Within RPBE//r2SCAN+rVV10, the etch step *IrF + *F → IrF2(g) (the Ir is an adatom, and takes F from the terrace) on Ir(111) with 1.0 F/nm² on the terrace (surface area of 1.02 nm² per cell) (remark: not checked against measurements; the open-shell product is less sure) is found to have a reaction energy including product desorption of 3.22 eV and an energy of the desorbed gaseous product relative to its adsorbed state of 3.03 eV.